{"formula": "TaTi₂SiC₄", "sg": "P3m1, #156", "xc": "HSE06", "density of states within about 0.2 eV of the Fermi level [states/eV per atom]": 0.204}
{"formula": "Rh2O3(II)-type In₂O₃", "case": "+1.5% uniaxial strain parallel to [010]", "xc": "r²SCAN", "longest distance from O to its first shell of neighbours [Å]": 2.283, "mean transverse strain [%]": -0.464}
{"formula": "GeSb₂Se₂Te₂", "sg": "R3̄m, #166", "xc": "GGA-PBEsol", "volume [Å³/atom]": 26.3}
{"formula": "Ba2TiSnSe6", "sg": "Fm-3m", "xc": "PBEsol+DMFT", "largest lasting moment of a d shell in the paramagnet [μB]": 0.038, "largest instantaneous moment of a d shell [μB]": 1.478, "mass enhancement of the quasiparticles": 1.020}
{"formula": "In₂GaAl₃Sb₆", "sg": "P4̄m2, #115", "xc": "GGA-PBEsol", "electron effective mass [m_e]": 0.04}
{"formula": "ordered KSe₀.₅S₀.₅", "sg": "P6₃mc, #186", "xc": "PET-OMAD-S (machine-learned potential)", "formation energy [eV/atom]": -0.93}
{"formula": "Mg4AuIn", "sg": "I422", "xc": "GGA-PBEsol", "remark": "without LO-TO splitting", "highest zone-center phonon [cm-1]": 255}
{"formula": "Ag₂Au₂SnPbO₄", "sg": "C2, #5", "xc": "GGA-PBEsol", "remark": "doubtful", "static dielectric constant": 16.0}
{"formula": "RbSnInBr6", "sg": "P312", "xc": "HSE06", "volume [Å³/atom]": 40.2}
{"formula": "TiGaAl2", "sg": "I4/mmm", "xc": "r2SCAN-L", "density of states within about 0.2 eV of the Fermi level [states/eV per atom]": 0.396, "mean Fermi velocity [10⁵ m/s]": 5.215}
{"formula": "Sr₂AuCoSi₂", "sg": "P4̄m2, #115", "xc": "AM05", "remark": "not the ground state", "magnetic moment [μB/atom]": 0.17}
{"formula": "ZrTeHBr", "sg": "R3m", "xc": "r2SCAN+D3(BJ)", "remark": "without LO-TO splitting", "highest zone-center phonon [cm-1]": 1066}
{"formula": "KAlS₂", "sg": "Ama2, #40", "xc": "r²SCAN", "highest zone-centre vibration of the computed cell [cm⁻¹]": 541.2}
{"formula": "Ca₂Co₃Au", "sg": "R3̄m, #166", "case": "+2% biaxial strain in (101̄0), no Poisson relaxation", "xc": "HISS", "magnetic moment [μB/atom]": 0.84}
{"formula": "NiCo₂Sn₂", "sg": "P6̄m2, #187", "xc": "LDA", "remark": "not the ground state", "magnetic moment [μB/atom]": 0.35}
{"formula": "Fr2CsRbPt2H4", "sg": "Amm2", "xc": "PET-MAD-S 1.6 (machine-learned potential)", "formation energy [eV/atom]": -0.35}
{"formula": "La₂CdCuSi₂", "sg": "P6̄m2, #187", "xc": "vdW-DF-cx", "formation energy [eV/atom]": -0.52}
{"formula": "RbCu₃TeSe", "sg": "P3m1, #156", "xc": "WC", "hole mass (harmonic mean over directions) [m_e]": 0.447}
{"formula": "In3PAsSb", "sg": "Imm2", "xc": "optB88-vdW", "formation energy [eV/atom]": -0.16}
{"formula": "In4BAs2PSb2", "sg": "Cm", "case": "-1.6% biaxial strain in the (001) plane", "xc": "r²SCAN", "lattice constant a [Å]": 13.82, "lattice constant b [Å]": 4.136, "lattice constant c [Å]": 10.36, "density [g/cm³]": 5.652, "mean distance to the nearest neighbour [Å]": 2.426, "shortest distance from In to its first shell of neighbours [Å]": 2.535}
{"formula": "RhTi₃", "sg": "Pm3̄m, #221", "xc": "LDA", "density of states within about 0.2 eV of the Fermi level [states/eV per atom]": 1.794, "mean Fermi velocity [10⁵ m/s]": 2.667}
{"formula": "Mg2HfO4", "sg": "C2/m", "case": "-2.25% biaxial strain in the (100) plane, other dimensions held", "xc": "r2SCAN50", "theoretical band gap [eV]": 8.98}
{"formula": "RhCu₅", "sg": "R32, #155", "xc": "HSE12s+SOC", "theoretical band gap [eV]": 0.00}
{"formula": "V₂W", "sg": "C2/m, #12", "xc": "GGA-PBEsol", "lowest optical phonon at the zone centre (negative if imaginary) [cm⁻¹]": 147.8}